r2SCAN gives the beta-MoSi2(0001) surface (P6_222) (11.0 Å thick) (remark: doubtful: it includes the strain energy of another functional's geometry) a surface energy of 2.12 J/m2.